Cd3Mg2TeS4 [Cmc21, orthorhombic], temperature: 900, bands: hse06, carriers: electrons, doping: 19 | phonons at Γ and the response to a field (r2SCAN) | AMSET input static dielectric constant ε_0 8.5 | effective PO phonon energy ħω_PO 34 meV
antimony telluride (Sb2Te3) [Pnma, orthorhombic], temperature: 600, bands: hse06, carriers: electrons, doping: 19 | phonons at Γ and the response to a field (r2SCAN+rVV10) | AMSET input static dielectric constant ε_0 97.2 | effective PO phonon energy ħω_PO 15 meV
InScSe2 [R-3m, rhombohedral] | phonons at Γ and the response to a field (r2SCAN+rVV10) | AMSET input static dielectric constant ε_0 40.7 | effective PO phonon energy ħω_PO 19 meV
Cd3TeS2 [Fdd2] | phonons at Γ and the response to a field (r2SCAN+rVV10) | AMSET input static dielectric constant ε_0 9.8 | effective PO phonon energy ħω_PO 30 meV